DFT results

Q: What does HSE06-D3//r2SCAN+rVV10 give for acetylacetone (enol) adsorbed on α-cristobalite SiO2(101) with 4.9 Cl per nm² (coverage 0.61 per nm², intact) (remark: not checked against measurements)?
A: The ΔE_ads (negative means binding) is -0.47 eV.

Q: What does hybrid DFT (HSE06) give for a complex of Y at the Hf position and Zr at the Hf position in ferroelectric orthorhombic hafnium(IV) oxide (charge 0, spin 1/2, about C1 symmetry, nucleus: Zr with 7 O at 2.04 to 2.25 Å, part of the defect, 4.38 Å from the atom with the most spin) (remark: the isotropic part is numerically unsure by about 3 MHz; the electron may be partly the host's own; the isotropic part lacks core polarization)?
A: The a_iso(⁹¹Zr) is -0.22 MHz.